Computed values

SiFN(CH3)2* dissociation to SiN(CH3)2* + F* over Si-terminated HfSi(210) (lattice constants b < c < a) by rev-vdW-DF2 => breaking Si-F bond distance at the TS 2.26 Å, ν‡ (magnitude of the imaginary frequency, fixed slab) 186 cm⁻¹, transition-state net Bader charge of the adsorbate -0.82 e, ΔZPE‡ (forward) -0.05 eV
the reaction SiF4* → SiF3* + F* on Si-terminated TaSi2(10-12) precovered with 3.9 Cl per nm², 1.53 nm² cell by rev-vdW-DF2 => breaking Si-F bond distance at the TS 1.70 Å, ν‡ (magnitude of the imaginary frequency, fixed slab) 70 cm⁻¹, transition-state net Bader charge of the adsorbate -0.40 e, ΔZPE‡ (forward) -0.04 eV